compound; symmetry; system; functional; result; measured
Ba2CaB6O12; R-3; -; r²SCANh; "calculated direct band gap 6.767 eV; median optical excitation energy 13.06 eV"; -
cubic pyrochlore calcium pyrotantalate; -; +1% [110] uniaxial strain, lateral dimensions fixed; hybrid DFT (HSE06); "calculated direct band gap 3.753 eV; energy relative to the unstrained structure 1.073 meV per atom; axial stress under uniaxial loading (tensile positive) 3.071 GPa"; -
La3Cu3Bi4; I-43d; +2% uniaxial strain along [110]; hybrid DFT (HSE06); calculated direct band gap 0.553 eV; -
Al2SbBi; P-4m2; -; LC-ωPBE; calculated direct band gap 5.433 eV; -
AuAgCs2S2; P-6m2; -; HSE12; "calculated direct band gap 0.647 eV; harmonic average of the effective mass of holes over crystal directions 0.140 m_e"; -
KSeO4; P-1; -; hybrid DFT (HSE06); calculated direct band gap 5.389 eV; -
Al2Sc2B3N7; Imm2; using the Ga2Al2B3N7 cell parameters; hybrid DFT (HSE06); calculated direct band gap 2.490 eV; -
PbMgSSe; R3m; ε_[0001] = -2.4%, uniaxial; HSE06@PBE; calculated direct band gap 1.522 eV; -
Pb2KRbP2; P3m1; -; hybrid DFT (HSE06); "calculated direct band gap 0.975 eV; harmonic average of the effective mass of holes over crystal directions 0.462 m_e"; -
silver metasilicate; P212121; (001)-plane biaxial strain: +1.5%, cell clamped out of plane; DFT (PBEsol); calculated direct band gap 0.632 eV; -
chlorine azide; Cmc21; at 1 GPa; DD-r²SCANH; calculated direct band gap 5.559 eV; -
ordered Zn0.5Cd0.5Se2; P21/c; sheared by +6.75% between the [001] and [010] axes; CAM-B3LYP; calculated direct band gap 4.532 eV; -
wurtzite magnesium sulphide; -; -; PBE0; calculated direct band gap 5.222 eV; -
BiSr2SbO2Te3; Cm; -; DFT (r2SCAN); calculated direct band gap 1.137 eV; -
CsRb2CdF5; Immm; -; HLE17; calculated direct band gap 6.263 eV; -
Ca3HfTiO7; I4mm; at 16 GPa; hybrid DFT (HSE06); calculated direct band gap 3.871 eV; -
ordered PbS0.125Se0.875; P-6m2; -; hybrid DFT (HSE06); "calculated direct band gap 1.688 eV; harmonic average of the effective mass of holes over crystal directions 0.253 m_e"; -
Mg2GeS4; P-3m1; using the Mg2SiS4 cell parameters; DD-RSH-CAM; calculated direct band gap 3.381 eV; -
LiCaSeF; P4/nmm; using the SrLiSeF cell parameters; DD-PBE0; calculated direct band gap 4.440 eV; -
C6H28N6S6Ge2; P-1; -; hybrid DFT (HSE06); calculated direct band gap 3.831 eV; -
InGa2BAs4; P-4m2; -; N12-SX; calculated direct band gap 1.033 eV; -
SnSr2H8; C2/m; (001)-plane biaxial strain: +2%, cell clamped out of plane; DFT (PBEsol); calculated direct band gap 2.331 eV; -
scandium sesquisulfide; Fddd; at 1.5 GPa; DD-r²SCANH; calculated direct band gap 2.177 eV; Sc2S3 (Fddd) at ambient pressure: band gap 2.8 eV
CdAu2SiS4; I-42m; -; hybrid DFT (HSE06); calculated direct band gap 1.026 eV; -